Calculated properties

C replacing N in the TiN(001) / a-HfO2 / TiN(001) stack with 5.2 O atoms per nm² in excess, electrode termination layer at interface 1, bonded to 1 Hf and 5 Ti atoms, sheet density 8.6×10¹³/cm²; DFT-PBEsol (remark: one site in one model); Bader charge on C: -1.70 e